DFT results

BaCuLaS2Se (space group No. 63), P(Se), 1-in-6 replacement by GGA-PBEsol (remark: doubtful) -> ΔE_sub 1.94 eV
Fe5Si (space group No. 164), Sn(Si), 1-in-6 replacement by GGA-PBEsol -> ΔE_sub 2.13 eV
Nb4Ta3Zr (space group No. 123), Ti(Zr), 1-in-4 replacement by r2SCAN+SOC (remark: doubtful: it includes the strain energy of another functional's geometry) -> ΔE_sub -0.22 eV
MoS4Ta (space group No. 160), Fe(Ta), 1-in-4 replacement by r²SCAN (remark: doubtful: it includes the strain energy of another functional's geometry) -> ΔE_sub 2.29 eV
Cs3PtO4 (space group I4/mmm), N substituting for O, 1 in 16 by SevenNet-l3i5 (machine-learned potential) -> ΔE_sub 3.52 eV
CaV3Sb4 (space group Fmmm), Nb substituting for V (site 1 of 2), 1 in 12 by WC (remark: doubtful: it includes the strain energy of another functional's geometry) -> ΔE_sub -0.07 eV
MgAl2O4 (space group Cmcm), Na substituting for Al, 1 in 12 by r2SCAN+D3(BJ) (remark: doubtful: it includes the strain energy of another functional's geometry) -> ΔE_sub 8.63 eV
CdO4Zn3 (space group No. 121), Ga(Cd), 1-in-4 replacement by MACE-MPA-0 (machine-learned potential) -> ΔE_sub -1.46 eV
Hf2Ge (space group I4/mcm), Re substituting for Hf, 1 in 16 by PET-OMat-S (machine-learned potential) -> ΔE_sub 1.56 eV
GeInO3 (space group No. 162), Sb(Ge), 1-in-6 replacement by HSE06 (remark: doubtful: it includes the strain energy of another functional's geometry) -> ΔE_sub 2.67 eV
Ir2La6NiPt (space group No. 146), Au(Pt), 1-in-4 replacement by r2SCAN+SOC (remark: doubtful: it includes the strain energy of another functional's geometry) -> ΔE_sub 0.82 eV
Hf4Se7Te (space group No. 156), As(Se) (site 6 of 7), 1-in-21 replacement by MACE-MPA-0 (machine-learned potential) (remark: doubtful: it includes the strain energy of another functional's geometry) -> ΔE_sub 1.97 eV
La2Cr2C3 (space group C2/m), Mo substituting for Cr, 1 in 8 by PET-OMat-S (machine-learned potential) -> ΔE_sub 0.17 eV
InPd2S3 (space group No. 164), C(S), 1-in-18 replacement by r2SCAN+SOC (remark: doubtful: it includes the strain energy of another functional's geometry) -> ΔE_sub 3.53 eV
γ-Ba4O9Ta2 (space group No. 176), Ru(Ta), 1-in-4 replacement by GGA-PBEsol -> ΔE_sub 7.24 eV
Ba3LaO9Sn2 (space group No. 164), In(Sn), 1-in-4 replacement by LDA (remark: doubtful: it includes the strain energy of another functional's geometry) -> ΔE_sub 2.63 eV
AuCNb2 (space group No. 194), B(C), 1-in-8 replacement by LDA (remark: doubtful: it includes the strain energy of another functional's geometry) -> ΔE_sub 0.53 eV
AgAl4Au3Sr2 (space group No. 21), Cd(Al) (site 3 of 3), 1-in-12 replacement by optB88-vdW (remark: doubtful: it includes the strain energy of another functional's geometry) -> ΔE_sub 0.54 eV
NiRh3Zn4 (space group No. 123), Au(Ni), 1-in-4 replacement by HSE06 -> ΔE_sub -0.13 eV
In2N3Sc (space group No. 164), Hf(Sc), 1-in-4 replacement by GGA-PBEsol -> ΔE_sub 1.00 eV
BiTi6Zn (space group No. 200), In(Bi), 1-in-4 replacement by HSE06 -> ΔE_sub 0.00 eV
Ag2FeGeSe4 (space group Pm), Sb substituting for Ge, 1 in 4 by LDA (remark: doubtful: it includes the strain energy of another functional's geometry) -> ΔE_sub 0.46 eV
LiTiP2O7 (space group P21), Ge substituting for P (site 2 of 2), 1 in 8 by HSE06 (remark: doubtful: it includes the strain energy of another functional's geometry) -> ΔE_sub 2.71 eV
AlHfPd5 (space group No. 123), Au(Pd) (12-fold site), 1-in-20 replacement by r2SCAN+rVV10 -> ΔE_sub 0.33 eV